Simulation summary

| Formula | Space group | Theory | Result |
|---|---|---|---|
| trigonal SrMgZn2In2 | P-3m1 | DFT (r2SCAN) | maximum indium nuclear quadrupole resonance (NQR) frequency 40.9 MHz |
| cubic In3GaBi4 | P-43m | r²SCAN+rVV10 | density of states at the Fermi energy including spin-orbit interaction 0.31 per eV per atom |